Calculations on Ge_{Al} (next to 8 Al and 4 Cu) in tetragonal CuAl4 (I4/mmm) (5% Ge substitution) with DFT (r2SCAN) yield a near-Fermi-level density of states (DOS, window half-width ≈ 0.4 eV) of 0.309 states/eV per atom. Calculations on Au_{Pd} (12-fold site) in monoclinic LaPd8Cu4 (C2/m) (1/16 substitution) with r2SCAN+SOC yield a near-Fermi-level density of states (DOS, window half-width ≈ 0.4 eV) of 0.567 states/eV per atom. Calculations on cubic PdAgTl2Cl6 (Fm-3m) with optB88-vdW yield a near-Fermi-level density of states (DOS, window half-width ≈ 0.4 eV) of 0.250 states/eV per atom. Calculations on a neutral Al interstitial in Sc3PtGa2Al3 (P-62m) (27-atom cell) with DFT (LDA) yield a near-Fermi-level density of states (DOS, window half-width ≈ 0.4 eV) of 0.411 states/eV per atom.